Calculated properties

Zr2VSe3Te3 in P3m1 was studied in rVV10 (remark: without LO-TO splitting), where its highest zone-center phonon equals 244 cm⁻¹. Ba3P2O2S6 in #164 was studied in PBEsol (remark: without LO-TO splitting), where its highest zone-center phonon equals 1048 cm⁻¹. GaAlSb2 in R3m was studied in HSE12s (remark: without LO-TO splitting), where its highest zone-center phonon equals 334 cm⁻¹. Sn2MgS3 in #71 was studied in PBEsol (remark: without LO-TO splitting), where its highest zone-center phonon equals 246 cm⁻¹.